According to PBEsol, interstitial C at the IrAl(110)/Ta-terminated WC-type TaN(0001) interface (A = 1.14 nm² per solute, coincidence lattice of 9:16 surface meshes, azimuthal rotation 5.9°, TaN strained by -0.4% and -4.2%) (remark: not checked against measurements; an idealized interface, with no sites tried inside the TaN) has an energy of the solute at its most stable segregation site minus that at an interstitial site in bulk IrAl of -4.22 eV.

According to PBEsol, interstitial C at the metastable form of the coincidence interface of IrAl(110) with O-terminated α-quartz SiO2(0001) (one solute atom per 1.27 nm², matched at 10:6 surface cells, rotated by 0°, SiO2 strained by 1.4% and -0.6%) (remark: not checked against measurements; an idealized interface, with no sites tried inside the SiO2; the partner has distorted; the clean interface may be only metastable) has an energy of the solute at its most stable segregation site minus that at an interstitial site in bulk IrAl of -4.76 eV.

According to r2SCAN, N interstitial at the Σ5 (310)[001] symmetric tilt grain boundary in CsCl-type IrAl (ground-state interstitial site, Γ = 1/0.85 atoms/nm²) (remark: not checked against measurements) has a segregation energy relative to an interstitial site in bulk IrAl (negative = favourable) of -2.97 eV.